crystal & case & theory & remark & result \\
\hline
interstitial H near the interface of amorphous Al2O3 on monolayer MoS2 & 5.7 Å into the amorphous Al2O3 from interface 2, bonded to 1 O at charge +1, bonded to 2 Al at charge -1 & r2SCAN+rVV10 & one site in one model; a metastable level in HSE06; the same calculation in HSE06 missed its lab check & ε(0/-1) − E_VBM (monolayer MoS2) 0.14 eV \\
S-vacancy–2F complex near the interface of an amorphous HfO2 overlayer on monolayer MoS2 & z = 1.5 Å into the MoS2 monolayer, with z = 0 at interface 1 & HSE06+D3(BJ) & one site in one model; a metastable level; the defect moves or rebonds away from this site; includes a wider rearrangement of the stack; involves a charge at which the stack's own anions bond to each other; this method missed its lab check & ε(+2/+1) − E_VBM (monolayer MoS2) 1.22 eV \\